Calculated properties

[r2SCAN+rVV10 on rev-vdW-DF2 geometries] (100) face of bare copper, ordered monolayer of the thiol C18H38S (R-SH → RS* + ½ H2, R = octadecyl), 4.51 molecules per nm², 2 per cell (remark: not checked against measurements; without the metal adatoms that real thiolates bind): reaction energy per molecule (from the uncoated surface and the gas, negative if favourable) = -3.18 eV
[rev-vdW-DF2] bare Mo(110), ordered monolayer of the thiol C12H26S (R-SH → RS* + ½ H2, R = dodecyl), 4.09 molecules per nm², 2 per cell (remark: not checked against measurements): reaction energy per molecule (from the uncoated surface and the gas, negative if favourable) = -3.43 eV, reaction energy per area (from the uncoated surface and the gas, negative if favourable) = -14.0 eV/nm², work function of the uncoated surface = 4.83 eV
[rev-vdW-DF2] (110) face of bare tungsten, ordered monolayer of the phosphonic acid C11H25O3P (R-PO(OH)2 → RPO3H* + ½ H2, R = undecyl), 3.54 molecules per nm², 1 per cell (remark: not checked against measurements): reaction energy per molecule (from the uncoated surface and the gas, negative if favourable) = -3.50 eV, reaction energy per area (from the uncoated surface and the gas, negative if favourable) = -12.4 eV/nm², work function of the uncoated surface = 5.06 eV